Simulation summary

At the r2SCAN level, monoclinic YZrF7 in P21 shows a B_0 of 52 GPa. According to r2SCAN+U, triclinic GdAg7Mn7InF48 in P1 has a density of 4.60 g cm⁻³ and a decomposition energy ΔE_d (compound minus competing phases) of 15 meV per atom.